First-principles data

- Co diffusion along the coherent interface of Cu(111) with two sheets of h-BN, matched at 1:1 surface cells, rotated by 0°, BN strained by 0.7% and 0.7%: RPBE+D4 (remark: the same calculation in r2SCAN missed its lab check; an idealized interface) migration energy of the Co–vacancy pair on Cu sites along [$\bar{1}$01] 0.92 eV, migration energy of the Co–vacancy pair on Cu sites along [1$\bar{2}$1] 0.92 eV